First-principles data

Crystal; System; Functional; Remark; Result
dissociation of adsorbed SiH2I2 into adsorbed SiHI2 and H on O-covered, Si-terminated tetragonal MoSi2(112) (12.1 O nm⁻²); supercell area of 1.24 nm²; rev-vdW-DF2; "this method missed its lab check on clean surfaces' barriers; the layer has a lower arrangement that the search missed; the surface itself rearranges; may include a further rebuilding of the surface"; transition-state energy referenced to the vapour-phase reactant 0.35 eV
adsorbed SiHCl3 on β-Si3N4(0001) with surface densities of 6.0 nm⁻² OH and 6.0 nm⁻² NH; associative (non-dissociative) adsorption at 0.67 nm⁻²; r2SCAN+rVV10; the surface is metastable, as it has a lower form; "Q_Bader(adsorbate), net 0.02 e; adsorbate-induced shift of the vacuum level 0.01 eV"
Si0.5Ge0.5(100), with OH on each dimer's Si and H on its Ge, on alternate sides of the row; reaction Ge-H* + SiMe3(NMe2) → Ge-SiMe3* + HNMe2 (SiMe3(NMe2) = (dimethylamino)trimethylsilane), 1.22 nm² cell; HSE06-D3(BJ)//r2SCAN+rVV10; "r2SCAN+rVV10 missed its lab check on barriers; one random arrangement of the alloy"; "surface reaction barrier starting from the adsorbed state 1.13 eV; energy of the transition state with respect to the separated reactants 0.23 eV"
AlN(0001) terminated by 75% Al-NH2 and 25% Al-NH3, following the surface step N-H(s) + MoCl5 → N-MoCl4(s) + HCl; H2 adsorbed, surface cell area 1.00 nm²; transition-state theory on rev-vdW-DF2//r2SCAN+rVV10; "not checked against measurements; the polar slab has an unscreened field; the precursor's own reaction is doubtful"; "decadic logarithm of the molecular desorption rate constant in s⁻¹ at 250 °C 12.9; decadic logarithm of the molecular desorption rate constant in s⁻¹ at 350 °C 12.8; decadic logarithm of the molecular desorption rate constant in s⁻¹ at 450 °C 12.7"
Ca-doped polar orthorhombic ZrO2 (Pca2₁) with Ca on 3.12% of cation sites and charge-compensating vacancies on 1.56% of O sites; (111) film, +3% epitaxial strain, one Zr31CaO63 SQS supercell; PBEsol; not checked against measurements; "lattice parameter a 5.317 Å; lattice constant b 5.119 Å; lattice constant c 5.131 Å"
Cu at the Σ7 (321)[-111] symmetric tilt grain boundary in bcc Mo; one solute atom per 0.93 nm²; r2SCAN; not checked against measurements; surface segregation energy from a substitutional site in bulk Mo, solute at its most stable site on either fracture surface (negative if bound) -1.31 eV
isolated system of one neutral fluorine atom and one neutral sulfur atom; lowest potential curve found, separated-atom asymptote set to zero; scalar-relativistic LDA; not checked against measurements; "energy relative to the separated atoms at R = 0.35 Å 945.9 eV; energy relative to the separated atoms at R = 0.4 Å 677.7 eV; energy relative to the separated atoms at R = 0.45 Å 504.2 eV; energy relative to the separated atoms at R = 0.5 Å 387.5 eV; energy relative to the separated atoms at R = 0.6 Å 234.1 eV; energy relative to the separated atoms at R = 0.7 Å 129.7 eV"
wurtzite Al0.75Sc0.25N with Si on 6.25% of the cation sites and compensating vacancies on 2.08% of the cation sites; (0001) film at -3% biaxial strain, one quasi-random Al32Sc12Si3N48 cell; r2SCAN+rVV10; this method missed its lab check; "ordinary component of the high-frequency dielectric tensor, E ⊥ c 4.78; ε∞ (E ∥ c) 5.02"
amorphous multicomponent oxide with In, Ga and Zn cations in a mole ratio of 5:1:6; "O atom (neighbours Zn at 2.11 Å (which has 4 O), In at 2.14 Å (5 O), In at 2.15 Å (4 O), In at 2.17 Å (6 O); 2.61 Å from the defect) at an O vacancy (charge +1; the missing O was bonded to 1 In and 3 Zn; nearest metals Zn at 1.8 Å, In at 2.0 Å, Zn at 2.5 Å, Zn at 2.8 Å and Zn at 3.7 Å)"; r2SCAN; "not checked against measurements; a learned potential made the glass; it may ionize in a larger cell; this form is never the stable one in HSE06"; "A_iso(¹⁷O) -70.0 MHz; ¹⁷O HFC tensor principal value of least magnitude -57.7 MHz; principal ¹⁷O hyperfine coupling constant of intermediate magnitude -57.9 MHz; principal ¹⁷O hyperfine coupling constant of largest magnitude -94.5 MHz"
solid MoF6; molecular crystal, space group Pnma, 4 formula units per primitive cell; r2SCAN-D4//rev-vdW-DF2; "the same calculation in rev-vdW-DF2 missed its lab check on differences between like compounds; melting and decomposition are ignored; the volume may be wrong, to judge by measurements"; "log10 vapour pressure (Pa) at -175 °C -7.8; log10 vapour pressure (Pa) at -125 °C -0.6; log10 vapour pressure (Pa) at -75 °C 2.9; log10 vapour pressure (Pa) at 25 °C 6.4; temperature at which the vapour pressure of the solid reaches 1 Torr 184 K"
Rh^h-stacked bilayer MoS2 (AbA AbA); bottom-up stacking notation, uppercase anions; rev-vdW-DF2; "not checked against measurements; sensitive to the choice of valence shells"; "energy relative to AbA BcB stacking 71.38 meV per unit cell; vertical distance between the nearest atomic planes of adjacent layers 3.633 Å"
Si(111), with one H on each top Si atom; ordered monolayer of the alkyne C8H6 (Si-H* + R-C≡CH → Si-CH=CHR*, R = phenyl), 3.91 molecules per nm², 2 per cell; r2SCAN+rVV10 on rev-vdW-DF2 geometries; not checked against measurements; reaction energy per molecule relative to the uncoated surface and gas-phase molecules (negative = favorable) -2.58 eV